Formula & System & Theory & Remark & Result \\
\hline
clean Ir(111) surface & O atom (bonded to 3 Ir of the surface) of adsorbed atomic O, adsorbed at an areal density of 0.98/nm² & RPBE ΔSCF on r2SCAN+rVV10 geometries & - & core-level O 1s binding energy (from the Fermi level, calibrated to one measured line) 530.32 eV \\
free pair of neutral phosphorus and bromine atoms & lowest electronic state found, relative to the separated-atom limit & scalar-relativistic Hartree-Fock & not checked against measurements & interaction energy (1.8 Å apart) 0.745 eV; interaction energy (2 Å apart) -1.087 eV \\